compound; symmetry; case; theory; remark; result; experiment
xenon difluoride; #139; [001] axis strained uniaxially by +0.75%; r2SCAN+rVV10; -; computed band gap Eg 3.51 eV; -
manganese diselenide; #65; -; DFT-HSE06; -; E_form -0.24 eV per atom; MnSe2 (Pa-3): formation enthalpy = -40 kcal/mol, or -0.578 eV/atom
zinc metagermanate; #155; -; DFT-PBEsol; -; "elastic modulus C33 332.6 GPa; elastic modulus C44 68.49 GPa; Poisson's ratio from the Hill-averaged bulk and shear moduli 0.339; speed of sound (longitudinal, polycrystalline) 6.856 km s⁻¹; transverse sound velocity vt of the polycrystalline aggregate 3.387 km s⁻¹; θD^el 528.5 K"; -
Al2NaS3I; #8; lattice parameters set to AgAl2S3I values; vdW-DF-C09; doubtful; me* 0.41 mₑ; -